Ti2ZnN in P63/mmc, Mo_Zn, 1 in 8 | r2SCAN+rVV10 | electronic density of states near the Fermi level (within about 0.4 eV) 0.584 states/eV per atom
Zr2ZnN(001) in Cmcm, 6.6 Å film | HSE06 (remark: doubtful: it includes the strain energy of another functional's geometry) | surface energy per unit area 1.7 J/m²
RuCo4Ni in Amm2 | r2SCAN | magnetic moment per atom 1.4 μB per atom
BaClBr in Pnma, Cl_Br^0, 24-atom cell, from the pure elements | LDA (remark: doubtful: it includes the strain energy of another functional's geometry) | ΔEf -0.2 eV
LiNbO3-type magnesium titanium trioxide, Ga_Ti, 1 in 8 | HSE06 | calculated maximum gap around the Fermi energy 4.416 eV | calculated energy gap between occupied and unoccupied states 0.000 eV | total spin moment ms of the cell 1 μB | maximum local spin moment 0.226 μB [measured: undoped MgTiO3 (geikielite, R-3): band gap = 3.7 eV]
HgPo in Fm-3m | SCAN | electronic density of states near the Fermi level (within about 0.4 eV) 0.564 states/eV per atom
tricopper nitride in Pm-3m, Ag_Cu, 1 in 24 | vdW-DF-C09 (remark: doubtful: it includes the strain energy of another functional's geometry) | energy of substitution 0.8 eV
La3Ir in Pnma | HSE06 | calculated electronic band gap 0.0 eV
Pd5Zn in C2/m | r2SCAN | K0 176 GPa
VCrPd6 in P4/mmm, Cd_Pd (next to 4 Cr and 8 Pd), 1 in 24 | SOGGA | electronic density of states near the Fermi level (within about 0.4 eV) 0.954 states/eV per atom | spin polarization near the Fermi level 62.47 % | total spin moment ms of the cell 15.62 μB | maximum local spin moment 3.132 μB
La3Pt4Zn3Cd in Cm | PBEsol | average volume per atom 20 A^3/atom
GaAl3AsSb3(11-20) in P3m1, 6.4 Å film | HSE06 | calculated electronic band gap 1.2 eV
Sr3AgIn, (001) surface slab, about 11 Å thick ({110} on the underlying tetragonal axes) | PBEsol (remark: doubtful) | electronic density of states near the Fermi level (within about 0.2 eV) 0.992 states/eV per atom
ε-tetramanganese nitride | PBEsol+DMFT | largest local d moment surviving at long times in the paramagnet 3.862 μB | highest instantaneous on-site magnetic moment of the d electrons 3.953 μB
orthorhombic perovskite calcium zirconium trioxide, Rh_Ca, 1 in 8 | HISS (remark: doubtful) | calculated maximum gap around the Fermi energy 4.300 eV
Zn2SeTe in P3m1, Te_i^0, 36-atom cell, from the pure elements | r2SCAN | ΔEf 2.5 eV